Computed values

Compound, System, Method, Remark, Standard redox potential (vs. SHE) [V]
the aqueous half-reaction [Ni(OH)3(H2O)3] + H⁺ + e⁻ ⇌ [Ni(OH)2(H2O)4], -, LC-ωPBE-D3(BJ)/SMD//B3LYP-D4 with no outer waters, the same calculation in ωB97M-V/SMD missed its lab check; the method's mean absolute error on like measurements is 0.44 V, 1.74
the aqueous half-reaction [SnCl3(OH)(H2O)2] + 2 e⁻ ⇌ [SnCl3(OH)]²⁻ + 2 H2O, -, PBE0-D3(BJ)/SMD//B3LYP-D4 with no outer waters and a literature proton hydration energy, the same calculation in ωB97M-V/SMD missed its lab check; the method's mean absolute error on like measurements is 0.38 V, 0.00
the aqueous half-reaction [Co(NH3)5(H2O)]³⁺ + e⁻ ⇌ [Co(NH3)5(H2O)]²⁺, -, r2SCAN-D4/SMD//B3LYP-D4 with no outer waters and a literature proton hydration energy, the same calculation in ωB97M-V/SMD missed its lab check; the method's mean absolute error on like measurements is 0.26 V, 0.10
electrochemical reduction of [SnF3(H2O)3]⁺(aq) by 2 e⁻ to give [SnF3]⁻(aq) with loss of 3 H2O, -, ωB97M-V/SMD//B3LYP-D4 with 12 explicit outer waters plus a DLPNO-CCSD(T) correction found without them, the method's mean absolute error on like measurements is 0.09 V, -0.02
the aqueous half-reaction [Cu(SO4)(H2O)5] + e⁻ ⇌ [Cu(SO4)(H2O)3]⁻ + 2 H2O, "ligand, in any protonation state: sulfate", PBE0-D3(BJ)/SMD//B3LYP-D4 with no outer waters and a literature proton hydration energy, the same calculation in ωB97M-V/SMD missed its lab check; the method's mean absolute error on like measurements is 0.38 V, 0.23
the aqueous half-reaction [Fe(OH)3(H2O)3] + e⁻ ⇌ [Fe(OH)3(H2O)]⁻ + 2 H2O, -, ωB97M-V/SMD//B3LYP-D4 with no outer waters and a literature proton hydration energy, this method missed its lab check; the method's mean absolute error on like measurements is 0.49 V, 0.04
the aqueous half-reaction [Cu(C6H4NO2)(H2O)4]⁺ + e⁻ ⇌ [Cu(C6H4NO2)(H2O)] + 3 H2O, "ligand, in any protonation state: picolinate", ωB97M-V/SMD//B3LYP-D4 with no outer waters and a literature proton hydration energy, this method missed its lab check; the method's mean absolute error on like measurements is 0.49 V; a structure keeps a stray imaginary mode, 0.41
[VOCl(OH)(H2O)3]⁺ + H⁺ + e⁻ = [VOCl(H2O)4]⁺ (aqueous), -, r2SCAN-D4/SMD//B3LYP-D4 with 12 explicit outer waters, the method's mean absolute error on like measurements is 0.30 V, 0.77
aqueous half-reaction [Ru(NH3)6]³⁺ + e⁻ ⇌ [Ru(NH3)6]²⁺, -, r2SCAN-D4/SMD//B3LYP-D4 with 12 explicit outer waters, the method's mean absolute error on like measurements is 0.30 V, -0.04
aqueous half-reaction [RuO3(OH)(H2O)]⁻ + H2O + 2 H⁺ + 2 e⁻ ⇌ [Ru(OH)5(H2O)]⁻, -, r2SCAN-D4/SMD//B3LYP-D4 with 12 explicit outer waters, the method's mean absolute error on like measurements is 0.30 V, 0.76
"redox pair [VCl2(H2O)4]⁺/[VCl2(H2O)4]⁰ (aqueous, n = 1)", -, r2SCAN-D4/SMD//B3LYP-D4 with 12 explicit outer waters, the method's mean absolute error on like measurements is 0.30 V, -0.39
the aqueous half-reaction [SeO2(OH)2] + 2 H⁺ + 2 e⁻ ⇌ [SeO(OH)2] + H2O, -, DLPNO-CCSD(T)/CBS//B3LYP-D4 plus ωB97M-V/SMD solvation with no outer waters, the same calculation in ωB97M-V/SMD missed its lab check; the method's mean absolute error on like measurements is 0.29 V, 1.31
aqueous half-reaction [Co(C6H5O7)(H2O)3] + e⁻ ⇌ [Co(C6H5O7)(H2O)3]⁻, "ligand, in any protonation state: citrate", PBE0-D3(BJ)/SMD//B3LYP-D4 with 12 explicit outer waters, the method's mean absolute error on like measurements is 0.19 V, 1.39
[Ir(OH)3(H2O)3]⁺ + H⁺ + e⁻ = [Ir(OH)2(H2O)4]⁺ (aqueous), -, LC-ωPBE-D3(BJ)/SMD//B3LYP-D4 with no outer waters, the same calculation in ωB97M-V/SMD missed its lab check; the method's mean absolute error on like measurements is 0.44 V, 0.96
[VOF(H2O)4]⁺ + H⁺ + e⁻ = [VF(OH)(H2O)4]⁺ (aqueous), -, ωB97M-V/SMD//B3LYP-D4 with 12 explicit outer waters, the method's mean absolute error on like measurements is 0.19 V, 0.68
aqueous half-reaction [Ti(OH)(H2O)5]³⁺ + H⁺ + e⁻ ⇌ [Ti(H2O)6]³⁺, -, r2SCAN-D4/SMD//B3LYP-D4 with no outer waters, the same calculation in ωB97M-V/SMD missed its lab check; the method's mean absolute error on like measurements is 0.26 V, 0.31
aqueous half-reaction [MoO2Cl(OH)2]²⁻ + H2O + H⁺ + e⁻ ⇌ [MoCl(OH)5]²⁻, -, ωB97M-V/SMD//B3LYP-D4 with 12 explicit outer waters, the method's mean absolute error on like measurements is 0.19 V, 0.13
the aqueous half-reaction [Au(C2O4)(OH)(H2O)] + 2 e⁻ ⇌ [Au(C2O4)(OH)]²⁻ + H2O, "ligand, in any protonation state: oxalate", ωB97M-V/SMD//B3LYP-D4 with 12 explicit outer waters plus a DLPNO-CCSD(T) correction found without them, the method's mean absolute error on like measurements is 0.09 V, 0.83
aqueous half-reaction [MoO2F3(H2O)]⁻ + e⁻ ⇌ [MoOF3(OH)2]²⁻, -, PBE0-D3(BJ)/SMD//B3LYP-D4 with 12 explicit outer waters, the method's mean absolute error on like measurements is 0.19 V, -0.13
aqueous half-reaction [MoOF(OH)2(H2O)2] + e⁻ ⇌ [MoF(OH)4(H2O)]⁻, -, r2SCAN-D4/SMD//B3LYP-D4 with 12 explicit outer waters, the method's mean absolute error on like measurements is 0.30 V, -0.92
aqueous half-reaction [WO(OH)3(H2O)2] + H⁺ + e⁻ ⇌ [W(OH)4(H2O)2], -, PBE0-D3(BJ)/SMD//B3LYP-D4 with 12 explicit outer waters, the method's mean absolute error on like measurements is 0.19 V, -0.87
[VO(OH)(H2O)4]⁺ + H⁺ + e⁻ = [V(OH)2(H2O)4]⁺ (aqueous), -, LC-ωPBE-D3(BJ)/SMD//B3LYP-D4 with no outer waters, the same calculation in ωB97M-V/SMD missed its lab check; the method's mean absolute error on like measurements is 0.44 V, 0.59
aqueous half-reaction [Ni(H2O)6]³⁺ + e⁻ ⇌ [Ni(H2O)6]²⁺, -, r2SCAN-D4/SMD//B3LYP-D4 with 12 explicit outer waters, the method's mean absolute error on like measurements is 0.30 V, 1.96
aqueous half-reaction [MoF5(H2O)] + e⁻ ⇌ [MoF5(H2O)]⁻, -, ωB97M-V/SMD//B3LYP-D4 with no outer waters and a literature proton hydration energy, this method missed its lab check; the method's mean absolute error on like measurements is 0.49 V, 1.19
aqueous half-reaction [MnF3(H2O)3] + e⁻ ⇌ [MnF3(H2O)3]⁻, -, ωB97M-V/C-PCM//B3LYP-D4 with no outer waters and a literature proton hydration energy, the same calculation in ωB97M-V/SMD missed its lab check, 0.36
aqueous half-reaction [MoO(OH)3(H2O)] + H2O + e⁻ ⇌ [Mo(OH)5(H2O)]⁻, -, r2SCAN-D4/SMD//B3LYP-D4 with no outer waters and a literature proton hydration energy, the same calculation in ωB97M-V/SMD missed its lab check; the method's mean absolute error on like measurements is 0.26 V, -1.32
"redox pair [Ru(C3H2O4)(H2O)4]⁺/[Ru(C3H2O4)(H2O)4]⁰ (aqueous, n = 1)", "ligand, in any protonation state: malonate", ωB97M-V/SMD//B3LYP-D4 with no outer waters and a literature proton hydration energy, this method missed its lab check; the method's mean absolute error on like measurements is 0.49 V, 0.45
aqueous half-reaction [Ge(OH)3(H2O)2]⁺ + 2 H⁺ + 2 e⁻ ⇌ [Ge(OH)(H2O)3]⁺ + H2O, -, ωB97M-V/SMD//B3LYP-D4 with no outer waters, this method missed its lab check; the method's mean absolute error on like measurements is 0.49 V, -0.10
aqueous half-reaction [MoOCl(OH)3(H2O)]⁻ + H⁺ + e⁻ ⇌ [MoCl(OH)4(H2O)]⁻, -, r2SCAN-D4/SMD//B3LYP-D4 with 12 explicit outer waters, the method's mean absolute error on like measurements is 0.30 V, -0.44
aqueous half-reaction [Cu(SO3)(H2O)3] + e⁻ ⇌ [Cu(SO3)(H2O)2]⁻ + H2O, "ligand, in any protonation state: sulfite", r2SCAN-D4/SMD//B3LYP-D4 with 12 explicit outer waters, the method's mean absolute error on like measurements is 0.30 V, 0.10
aqueous half-reaction [CrF(H2O)5]²⁺ + e⁻ ⇌ [CrF(H2O)5]⁺, -, r2SCAN-D4/SMD//B3LYP-D4 with 12 explicit outer waters, the method's mean absolute error on like measurements is 0.30 V, -0.95
the aqueous half-reaction [MoOF(OH)3]⁻ + H2O + H⁺ + e⁻ ⇌ [MoF(OH)4(H2O)]⁻, -, PBE0-D3(BJ)/SMD//B3LYP-D4 with 12 explicit outer waters, the method's mean absolute error on like measurements is 0.19 V, -0.37